Calculated properties

At the DFT-r2SCAN level, Sc8P3NS4 (space group R-3m) shows an average interband ε₂ between 800 and 2500 nm of 7.8.